G-phase Nb6Ni16Si7 was studied in r²SCAN, where its V_zz at the Nb nucleus equals 5.14 ×10²¹ V/m², its asymmetry parameter of the electric field gradient at Nb equals 0.00, its Nb quadrupolar coupling constant C_Q (absolute value) equals 39.8 MHz and its highest pure quadrupole resonance frequency of niobium equals 6.63 MHz.

Sr2AgIrO6 [P-1] was studied in r²SCAN, where its average Bader volume per Ag atom equals 15.8 Å^3, its average Bader volume per Sr atom equals 16.4 Å^3, its average Bader volume per Ir atom equals 10.5 Å^3 and its average Bader volume per O atom equals 13.0 Å^3.

LaCo2Al9 [I41/amd] was studied in r²SCAN, where its NN Co–Al separation equals 2.51 Å, its closest Al–Al contact distance equals 2.59 Å and its NN La–Al separation equals 3.30 Å.

Within r2SCAN+rVV10, Ac3N2Cl3 [Cmcm] is found to have a volume of 24.5 Å^3/atom.

Within r²SCAN, Ca2Pd4AuAs3 [P-4m2] is found to have a Pd 4d PDOS per atom integrated over occupied states of 9.3, a centre of gravity of the occupied Pd 4d states with respect to the Fermi energy of -3.33 eV, an Au 5d PDOS per atom integrated over occupied states of 9.8, a centre of gravity of the occupied Au 5d states with respect to the Fermi energy of -4.40 eV, an As 4s PDOS per atom integrated over occupied states of 1.7 and a centre of gravity of the occupied As 4s states with respect to the Fermi energy of -11.56 eV.

Within r²SCAN, Sc2RuAu [P4/mmm] is found to have a Sc 3d contribution to N(E_F) in states per eV per Sc atom of 0.44, a Ru 4d contribution to N(E_F) in states per eV per Ru atom of 0.44 and an Au 5d contribution to N(E_F) in states per eV per Au atom of 0.15.

Ag2MgAsSe4 [I-4] was studied in r2SCAN+rVV10, where its imaginary dielectric function ε_2 (interband only) at 0.5 eV equals 0.00, its imaginary dielectric function ε_2 (interband only) at 0.75 eV equals 1.7, its imaginary dielectric function ε_2 (interband only) at 1 eV equals 6.3, its imaginary dielectric function ε_2 (interband only) at 1.25 eV equals 2.1, its imaginary dielectric function ε_2 (interband only) at 1.5 eV equals 3.8 and its imaginary dielectric function ε_2 (interband only) at 2 eV equals 6.5.

Within r²SCAN, Sc2Ag2C [R-3m] (remark: metallic, and in good metals electrons carry most of the heat) is found to have a ratio of bulk modulus to shear modulus of 2.30, a longitudinal sound velocity of 4.88 km/s, a transverse sound velocity of 2.56 km/s, an average sound speed v_avg of 2.86 km/s, a θ_D of 329 K and a minimum lattice thermal conductivity κ_min of 0.83 W/(m·K).

Within r²SCAN, LaRhCuAl5 [Imm2] is found to have a density of electronic states at ε_F of 0.32 per eV per atom.

VRh8Pt2 [P-1] was studied in r²SCAN, where its average Bader volume per V atom equals 9.1 Å^3, its average Bader volume per Rh atom equals 14.0 Å^3 and its average Bader volume per Pt atom equals 15.9 Å^3.

Li2CaCeBr8 [P-1] was studied in HSE, where its calculated E_gap equals 2.25 eV.

Y4Rh2Au [R-3m] was studied in r²SCAN, where its color coordinate L* equals 75, its CIE a* equals 5, its CIELAB yellow-blue coordinate b* equals 10 and its chroma (C*_ab) equals 11.